| Formula | Symmetry | System | Method | Remark | Result |
|---|---|---|---|---|---|
| rhombohedral MgZr₂NbO₃N₃ | R3, no. 146 | (0001) face | DFT (r2SCAN) | may be polar | surface energy 1.55 J/m2 |
| tetragonal Sc₂Ta₂N | P4/nmm, no. 129 | - | DFT (r2SCAN) | - | density 9.29 g/cm³; energy above competing phases 54 meV/atom; cohesive energy 6.58 eV/atom; states at Fermi level 0.74 per eV per atom |
| triclinic Cu₃Nb₂N₃S | P1, no. 1 | - | r2SCAN+rVV10 | - | formation energy -0.66 eV/atom |
| cubic FePd₆Pt | Fm3̄m, no. 225 | - | DFT (r2SCAN) | - | largest atomic moment 3.63 μB; magnetisation 0.59 T; size of the spin polarisation at Fermi level 67 %; lead of parallel spins over the best other order 49 meV per magnetic atom |
| monoclinic RuSiO₆ | C2, no. 5 | - | r2SCAN+rVV10 | - | calculated band gap 2.65 eV |
| triclinic K₂Ba₂Cu₅Ti₅F₃₆ | P1̄, no. 2 | - | r2SCAN+U | - | density 3.07 g/cm³ |
| monoclinic FeReF₇ | P2₁, no. 4 | - | r2SCAN+U+rVV10 | - | largest atomic moment 4.06 μB; magnetisation 0.00 T; lead of parallel spins over the best other order -113 meV per magnetic atom |
| orthorhombic HfTe₂O₅F₂ | Cmme, no. 67 | - | HSE06+D3 | - | volume 15.8 Å³/atom |
| tetragonal Pb₅O₄ | P4/nmm, no. 129 | - | r2SCAN+rVV10 | - | density 9.58 g/cm³; energy above competing phases 15 meV/atom; cohesive energy 4.10 eV/atom; states at Fermi level 0.05 per eV per atom |
| BaAg4O3 | P1 | - | DFT (r2SCAN) | - | volume 17.0 Å³/atom |
| tetragonal Ba₄Sc₂Cr₄HfV₂As₂O₈ | P4/mmm, no. 123 | - | DFT (r2SCAN) | the magnetic order is undecided | largest atomic moment 2.68 μB; magnetisation 0.26 T; size of the spin polarisation at Fermi level 25 % |
| tetragonal Cu₇NiAl₈S₁₆ | P4̄m2, no. 115 | - | DFT (PBEsol) | - | formation energy -0.81 eV/atom |
| orthorhombic TiFeAl | Cmcm, no. 63 | (010) face | DFT (PBEsol) | - | surface energy 2.19 J/m2 |
| orthorhombic Co₂Rh | Pnma, no. 62 | - | DFT (r2SCAN) | - | largest atomic moment 2.16 μB; magnetisation 1.56 T; size of the spin polarisation at Fermi level 54 %; lead of parallel spins over the best other order 159 meV per magnetic atom |
| cubic MoAl₁₂ | Im3̄, no. 204 | (110) face | DFT (r2SCAN) | - | work function 4.02 eV |
| hexagonal Ba₂MoN₂ | P6₃/m, no. 176 | - | DFT (r2SCAN) | the magnetic order is undecided | magnetic moment 0.04 μB/atom |
| trigonal Nb₂V₄O₉ | P3c1, no. 158 | - | DFT (r2SCAN) | - | volume 10.8 Å³/atom |
| TaNiB | P-62m | (21-31) surface, no spin | DFT (r2SCAN) | - | surface energy 3.21 J/m2 |
| tetragonal Mn₄Zn₅Ga | P4/m, no. 83 | - | DFT (r2SCAN) | - | density 7.21 g/cm³; energy above competing phases 43 meV/atom; cohesive energy 2.40 eV/atom; states at Fermi level 0.51 per eV per atom |
| orthorhombic TiMnB₄ | Pbam, no. 55 | - | DFT (r2SCAN) | - | density 4.92 g/cm³; energy above competing phases 141 meV/atom; cohesive energy 6.03 eV/atom; states at Fermi level 0.27 per eV per atom |
| cubic Cr₂ZnGe | P2₁3, no. 198 | spin-unpolarized | DFT (r2SCAN) | - | volume 12.8 Å³/atom |
| LiCa6Ni3O12 | R-3 | - | DFT (r2SCAN) | - | magnetic moment 0.00 μB/atom |
| monoclinic BiSc₂Se₅ | C2/m, no. 12 | - | r2SCAN+rVV10 | - | density 5.63 g/cm³; energy above competing phases 77 meV/atom; cohesive energy 4.36 eV/atom |
| tetragonal ordered ZrIrSb₀.₅As₀.₅ | P4̄m2, no. 115 | compare: mixture | LDA against the same mixture relaxed again | - | energy in LDA above the mixture of its competing phases 20 meV per atom |
| triclinic Ni₃GeO₅ | P1̄, no. 2 | - | r2SCAN+U | - | density 6.16 g/cm³; energy above competing phases 42 meV/atom |
| tetragonal SrLa | I4̄m2, no. 119 | - | DFT (r2SCAN) | - | magnetic moment 0.00 μB/atom |
| triclinic MnRuO₃(SO₄) | P1̄, no. 2 | - | r2SCAN+U+rVV10 | the magnetic order is undecided | magnetic moment 0.33 μB/atom |
| orthorhombic ordered Ga₀.₇₅Al₀.₂₅N | Pmn2₁, no. 31 | - | the Wannier-Mott model (on r2SCAN's masses and permittivity) | by the Wannier-Mott model | calculated binding energy of the exciton that the optical gap counts 0.08 eV |
| Mn2Ga3 | P4/mmm | - | DFT (r2SCAN) | - | formation energy -0.19 eV/atom |
| orthorhombic Ca₄P₂Se | Cmcm, no. 63 | - | DFT (r2SCAN) | - | formation energy -1.56 eV/atom |
| orthorhombic IrAsS₃ | Pnma, no. 62 | - | r2SCAN+rVV10 | - | calculated least direct gap 0.85 eV |
| BaCaNi3Ge2 | Pmma | (001) surface, no spin | DFT (r2SCAN) | - | surface energy 0.83 J/m2 |